DFT results

At the DFT-PBE level, Ir2TiGa (Fm-3m) shows an enthalpy of formation of -0.66 eV per atom. According to DFT-r2SCAN, tetragonal CaMn2N2 (#115) has an enthalpy of formation of -0.68 eV per atom. According to DFT-r2SCAN, hexagonal LuPtP (#189) has an enthalpy of formation of -1.33 eV per atom. According to DFT-r2SCAN, tetragonal Mn4FeIr3N (#123) has an enthalpy of formation of -0.38 eV per atom.